DFT results

Ga5P3As2 (C2) by HSE06@PBE → calculated minimum direct band gap 2.084 eV; vs expt.: GaP0.6As0.4 (alloy, F-43m): smallest direct gap 2.16 eV (polycrystal, 1e+17 carriers per cm³, 300 K, electroreflectance)
PdSe2 (P21/c), -2% biaxial strain in the (010) plane by optB88-vdW → strain energy E<sub>s</sub> 6.153 meV atom⁻¹, half-trace of the in-plane stress tensor (compression negative) -2.214 GPa